r²SCAN gives Pb₂SeS (No. 123) a volume per atom of 28.1 Å^3/atom.